Calculated properties

RuAl (CsCl prototype), Σ3 (111)[1-10] symmetric tilt grain boundary, W on Al site (solute concentration at the boundary of 1 atom/0.62 nm²) was studied in GGA-PBEsol (remark: not checked against measurements), where its ΔE_seg for the lowest-energy segregation site, bulk RuAl substitutional reference (negative = attractive) equals 0.61 eV.